DFT results

Formula, Space group, System, Functional, Formation energy at the VBM for charge state +2 [eV], Formation energy at the VBM for charge state +1 [eV], Formation energy at the VBM for charge state 0 [eV], Formation energy at the VBM for charge state -1 [eV], Formation energy at the VBM for charge state -2 [eV], Formation energy at the VBM for charge state -3 [eV]
chalcopyrite Ga2AsP, I-42d, "As-on-Ga antisite (AsGa), at the defect's most favorable μ limit", r2SCAN with HSE06 band edges, 0.41, 0.88, 1.78, 3.59, 5.61, 8.13